crystal  space group  theory  remark  result
NdHo2O4I  Cmcm  DFT-PBE  4f levels left out  calculated least direct gap 4.22 eV
Ni3CdB  Pm-3m  DFT-r2SCAN  -  density 8.60 g/cm³; energy above competing phases 95 meV/atom; cohesive energy 4.34 eV/atom; states at Fermi level 0.81 per eV per atom
Li2GdPb6  F-43m  DFT-r2SCAN  -  formation energy -0.18 eV per atom
RhO(OH)  Fdd2  r2SCAN+D4  -  magnetic moment 0.00 μB per atom
Rb2LaSbSe4  Cm  r2SCAN+rVV10  -  density 4.82 g/cm³; energy above competing phases 33 meV/atom; cohesive energy 3.86 eV/atom
Cs2Cr2Cl3F3  Cc  r2SCAN+U+rVV10  -  density 3.62 g/cm³
ThPt2Si2  P4/nmm  DFT-r2SCAN  -  bulk modulus 181 GPa
double perovskite Cs2KBiF6  -  DFT-HSE06  -  magnetic moment 0.00 μB per atom